Ni3PtO8 (space group P-3m1)
functional: DFT (PBE)
remark: doubtful: it includes the strain energy of another functional's geometry
E<sub>mix</sub> (ref. NiO<sub>2</sub> and PtO<sub>2</sub>, both P-3m1): 15.98 meV per atom